Simulation summary

Task: estimate the r2SCAN result for SiGe (R-3m) (on the lattice of SiSn).
Answer: density of states within about 0.2 eV of the Fermi level 0.017 states/eV per atom, shear modulus (Hill average) 41.33 GPa, Young's modulus (Hill average) 74.44 GPa, elastic constant C11 82.97 GPa, elastic constant C12 -3.59 GPa and elastic constant C13 -9.85 GPa

Q: What does r2SCAN give for Nb2ZrTi3N6 (P3m1)?
A: The lattice constant a is 3.071 Å, the lattice constant c is 15.22 Å, the density is 6.745 g/cm³, the mean distance to the nearest neighbour is 2.157 Å, the shortest distance from Ti to its first shell of neighbours is 2.116 Å and the longest distance from Ti to its first shell of neighbours is 2.158 Å.

Task: estimate the LDA result for MnCo4Fe5 (P4/mmm).
Answer: density of states within about 0.2 eV of the Fermi level 1.131 states/eV per atom, spin polarisation near the Fermi level -27.02 % and largest spin moment on one atom 2.599 μB

Task: estimate the PBEsol result for AlIn4P5 (R3m).
Answer: lattice constant a 4.098 Å, lattice constant c 50.22 Å, density 4.372 g/cm³ and mean distance to the nearest neighbour 2.486 Å